Calculated properties

4H-SiC, S_C, 4H phase, +2 charge state, C_3v configuration by r2SCAN → mean distance from S to 4 Si neighbours (for the defect's S) 2.180 Å, net spin moment 0 μB